Calculated properties

* N_O+H near the a-SiO2/a-InGaZnO4 interface (model 2), a-SiO2 side of interface 1, d = 1.8 Å: HSE (remark: one site in one model; the passivant doesn't stay bonded at the defect; includes a wider rearrangement of the stack; an unsure charge correction; not checked against measurements) hydrogen binding energy with respect to interstitial H 5.0 Å into amorphous SiO2 (positive = bound), Fermi level at the valence-band maximum of amorphous InGaZnO4 1.57 eV